- orthorhombic calcium metagermanate perovskite, Br_i center: r2SCAN, against HSE06's band edges donor ionization energy 0.51 eV, acceptor ionisation energy (E_A − E_V) 3.37 eV, min(E_T − E_V, E_C − E_T) for the deepest defect level 1.50 eV
- Ga2MgGeN4 (I-42m), Cd_i center: a hydrogen-like model (on r2SCAN's band mass) (remark: a hydrogen-like estimate) donor ionization energy 0.03 eV, min(E_T − E_V, E_C − E_T) for the deepest defect level 0.14 eV
- Li5TaO5 (C2/m), N on O's site: r2SCAN, against HSE06's band edges donor ionization energy 3.81 eV, min(E_T − E_V, E_C − E_T) for the deepest defect level 1.83 eV, acceptor transition level of the dopant relative to the valence-band maximum 1.83 eV
- Ba2CaO3 (P-3m1), interstitial Cu: a hydrogen-like model (on r2SCAN's band mass) (remark: a hydrogen-like estimate) donor ionization energy 0.01 eV
- CoSbS (P213), interstitial O: r2SCAN, against HSE06's band edges donor ionization energy 0.73 eV, min(E_T − E_V, E_C − E_T) for the deepest defect level 0.68 eV
- CdAg2SiSe3S (Cm), Co_Si center: r2SCAN+rVV10, against HSE06's band edges donor ionization energy 1.48 eV, acceptor ionisation energy (E_A − E_V) 0.55 eV, min(E_T − E_V, E_C − E_T) for the deepest defect level 0.55 eV
- BeMgSi2P4 (I-4), Ge_P center: r2SCAN, against HSE06's band edges donor ionization energy 1.14 eV, acceptor ionisation energy (E_A − E_V) 1.34 eV, min(E_T − E_V, E_C − E_T) for the deepest defect level 0.83 eV, defect emission peak energy 1.07 eV, classical carrier capture barrier ΔE_b 1.05 eV
- zinc-blende boron phosphide (F-43m), Mn_B center: r2SCAN, against HSE06's band edges donor ionization energy 1.55 eV, acceptor ionisation energy (E_A − E_V) 1.78 eV, min(E_T − E_V, E_C − E_T) for the deepest defect level 0.41 eV
- Zn2MgTe3 (Cc), Li_i center: r2SCAN+rVV10, against HSE06's band edges donor ionization energy 0.40 eV, acceptor ionisation energy (E_A − E_V) 2.18 eV, min(E_T − E_V, E_C − E_T) for the deepest defect level 0.40 eV
- AlGaCu2S4 (I-4), Li_i center: r2SCAN, against HSE06's band edges donor ionization energy 0.37 eV, acceptor ionisation energy (E_A − E_V) 2.24 eV, min(E_T − E_V, E_C − E_T) for the deepest defect level 0.37 eV
- 8H-SiC (P63mc), V on Si's site: r2SCAN, against HSE06's band edges donor ionization energy 1.13 eV, acceptor ionisation energy (E_A − E_V) 2.29 eV, min(E_T − E_V, E_C − E_T) for the deepest defect level 1.13 eV
- WZ indium(III) phosphide, indium-site vanadium: r2SCAN, against HSE06's band edges donor ionization energy 1.38 eV, min(E_T − E_V, E_C − E_T) for the deepest defect level 0.03 eV
- CuGe12Si16P3 (P1), Fe_i center: r2SCAN, against HSE06's band edges donor ionization energy 0.44 eV, min(E_T − E_V, E_C − E_T) for the deepest defect level 0.15 eV
- brookite titania, Fe_Ti center: r2SCAN, against HSE06's band edges donor ionization energy 2.46 eV, acceptor ionisation energy (E_A − E_V) 1.48 eV, min(E_T − E_V, E_C − E_T) for the deepest defect level 1.48 eV
- Zr5Ti7O24 (Pc), interstitial Li: r2SCAN, against HSE06's band edges donor ionization energy 0.56 eV, min(E_T − E_V, E_C − E_T) for the deepest defect level 0.56 eV
- Sc3YO6 (P21/m), N_O center: r2SCAN, against HSE06's band edges donor ionization energy 2.67 eV, acceptor ionisation energy (E_A − E_V) 1.87 eV, min(E_T − E_V, E_C − E_T) for the deepest defect level 1.87 eV